Computed values

Crystal, Space group, Case, Functional, Remark, Defect formation energy [eV]
V₂Pt₃Se₅Te₅, P1, "neutral native Pt interstitial (Ptᵢ), relative to the pure elements, supercell of 30 atoms", r²SCAN+D3(BJ), -, 0.42
TiMoN2, P63/mmc, "neutral Ti-on-Mo antisite, 32-atom cell, from the pure elements", PBEsol, -, -2.30
InAl₂As₃, Cmc2₁, "neutral vacancy on the As sublattice (VAs) (next to 3 Al and 1 In), relative to the pure elements, supercell of 36 atoms", r²SCAN+D3(BJ)-ATM, doubtful: it includes the strain energy of another functional's geometry, 4.25
NbNiCuAl, F4̄3m, "neutral vacancy on the Nb sublattice (VNb), relative to the pure elements, supercell of 32 atoms", HSE06, doubtful: it includes the strain energy of another functional's geometry, -1.06
MgAgF4, P21/c, "neutral O interstitial, 24-atom cell, from the pure elements", r2SCAN, doubtful: it includes the strain energy of another functional's geometry, 2.33
CsCl-type CaPd, Pm-3m, "neutral N interstitial, 32-atom cell, Ca-rich", PBEsol, -, -0.26
KMnCl3, I4/mcm, "neutral Mn vacancy, 30-atom cell, from the pure elements", PBEsol, -, 1.47
Sr2PtAuN, P4/mmm, "neutral Au interstitial, 30-atom cell, from the pure elements", PET-OMat-S (machine-learned potential), -, 0.90